Calculated properties

Within HSE06 hybrid DFT, Ag2Cu2Cl5 (space group P21/m) is found to have a calculated least direct gap of 1.36 eV.